Calculated properties

a-SiO2 (4.1 OH/nm²), Cl atom (in a molecule with no bond to the surface; bonded to Hf; accepting 2 H bonds from O) of intact adsorbed HfCp2Cl2, θ = 0.69 nm⁻²
functional: r²SCAN ΔSCF on r²SCAN+rVV10 geometries
remark: not checked against measurements; one small patch, and a learned potential made the glass; the surface is metastable, as it has a lower form
core-level Cl 2p3/2 binding-energy shift (relative to Cl bonded to Hf in gaseous HfCp2Cl2): 0.32 eV
initial-state part of the Cl 2p3/2 shift (relative to Cl bonded to Hf in gaseous HfCp2Cl2): 1.04 eV
final-state (screening) part of the Cl 2p3/2 shift (relative to Cl bonded to Hf in gaseous HfCp2Cl2): -0.72 eV

pristine surface of amorphous HfO2
functional: r²SCAN on r²SCAN+rVV10 geometries
remark: one small patch, and a learned potential made the glass
high-frequency relative permittivity in the thickness direction at mid-thickness of a thin slab: 4.4

(110)-oriented TiO2/ZrO2 superlattice in the rutile structure, 1/3 periodicity in cation planes, stress-free cell, space group Pm, ideal rutile frame with a ≤ b
functional: PBEsol
remark: not checked against measurements; the cell is polar, so this may be a frozen ferroelectric's response; undoped rutile TiO2 comes out much too soft
ionic polarization calculated from formal charges: 8.9 μC/cm2

the transition state of the gas-phase oxidative addition Rh(acac) + SiH2Cl2 → Rh(SiH2Cl)(acac)Cl, triplet path; acac: acetylacetonate
functional: ωB97X-D3(BJ)
imaginary frequency ν‡ (absolute value): 151 1/cm
Rh–Cl bond length (additional bond between the reactants): 3.10 Å
Mayer bond order of the extra rhodium–chlorine bond connecting the two reactant fragments: 0.12
sum of Hirshfeld charges on the atoms of the first reactant: 0.18 e
net spin population on the first reactant fragment: 1.91

clean (110) surface of tungsten, reaction MoCl5 → MoCl4* + Cl* at a full inhibitor layer of 1,2-ethanedithiol (bound by ethanedithiol → C2H4* + 2 S* + H2; 2.0 per nm²), less one molecule per cell,, surface cell area 1.48 nm², p = 10 Pa
functional: transition-state theory on r²SCAN+rVV10
remark: not checked against measurements; the inhibitors move aside, over an unknown barrier; with estimated vibrations
base-10 logarithm of the per-site net rate in s⁻¹ at 250 °C, assuming no competing reactions: 4.1
base-10 logarithm of the per-site net rate in s⁻¹ at 400 °C, assuming no competing reactions: 4.1
base-10 logarithm of the per-site net rate in s⁻¹ at 550 °C, assuming no competing reactions: 4.0

tetragonal P42/nmc Hf0.5Zr0.5O2 with Te substituting 12.5% of the cations, fully relaxed, single Hf14Zr14Te4O64 SQS
functional: r2SCAN
remark: not checked against measurements; the tetragonal cell is distorted, and is tetragonal only on average
calculated bandgap (counting any defect levels): 3.64 eV

the reaction Ru(CH3C(O)CHC(CH2)O)(acac)(CO)2* → Ru(acac)(CO)2* + CH3C(O)CHC(CH2)O* on Ru(0001) precovered with 15.7 Si per nm², 1.59 nm² cell, acac: acetylacetonate
functional: RPBE//rev-vdW-DF2
remark: an adsorbed state may be short-lived; the search may have missed a lower arrangement of the layer; the barrier may be far too high, as the top wasn't joined to the reactant; no saddle, as the path falls straight to the products; further bonds break past the saddle
Ea along the proposed path (from the adsorbed reactant): 0.93 eV

FeB-type HfSi (Pnma), monocrystalline with (001) top facet, current flow in the plane of that facet and normal to [010], zero surface specularity
functional: r²SCAN + a Boltzmann size-effect model
remark: not checked against measurements; its bulk resistivity comes from a calculation that missed its lab check
thin-film resistivity at 295 K and 5 nm thickness: 42.1 μΩ-cm
thin-film resistivity at 295 K and 10 nm thickness: 31.4 μΩ-cm
thin-film resistivity at 295 K and 20 nm thickness: 25.1 μΩ-cm

2H-MoSe2 (P63/mmc) with Br on 6.25% of the Se sites (2.0×10²¹ cm⁻³), bulk layered crystal, periodic array of neutral dopants, at the undoped r2SCAN+rVV10 lattice, no spin-orbit coupling
functional: HSE06 on r²SCAN+rVV10 geometries
remark: not checked against measurements
calculated host Eg without dopants: 1.388 eV

a free-standing (101) film of 5 cation layers cut from tetragonal (P42/nmc) Hf0.5Zr0.5O2, indexed on a 3.6 × 3.6 × 5.2 Å cell, Hf and Zr in alternate planes, with 2 × (O replaced by 2 F) on each face per 45 Å² cell
functional: r²SCAN+rVV10
remark: not checked against measurements; the k-mesh can miss a band edge
depth of the bulk conduction band minimum below the higher of the two surface vacuum levels: 4.36 eV
electron affinity measured from the bulk EC to the lower of the two surface vacuum levels: 4.32 eV

the reaction CHCHCHCHCHC* → CCHCHCHCHC* + H* on Rh(111)
functional: r²SCAN+rVV10//rev-vdW-DF2
remark: the same calculation in rev-vdW-DF2 missed its lab check; the slab's lower magnetic state isn't used
activation barrier relative to the adsorbed reactant: 0.35 eV

Pb-doped polar orthorhombic ZrO2 (Pca2₁) with Pb on 3.12% of cation sites and charge-compensating vacancies on 1.56% of O sites, fully relaxed, single Zr31PbO63 SQS
functional: r2SCAN
remark: not checked against measurements
direction-averaged optical permittivity: 5.09